Crystal & Case & Functional & Remark & log10 of the ratio of the uptake rate on W(110) to that on Si3N4 at 150 °C & log10 of the ratio of the uptake rate on W(110) to that on Si3N4 at 250 °C & log10 of the ratio of the uptake rate on W(110) to that on Si3N4 at 350 °C \\
\hline
pristine W(110) compared with an amorphous Si3N4 surface carrying 4.3 NH2 and 4.3 NH groups per nm² & initial uptake of dimethylbis(methylcyclopentadienyl)hafnium with no inhibitor, p_precursor = 10 Pa & transition-state theory on rev-vdW-DF2//r2SCAN+rVV10 (no better than guessing on published processes) & this method missed its lab check on sticking probabilities; first steps on ideal surfaces, not a film's selectivity; one patch of a glass that a learned potential made; the slab has a lower form; this approach missed its lab check on selectivity; uptake on W(110) may be too high & 10.5 & 9.8 & 9.4 \\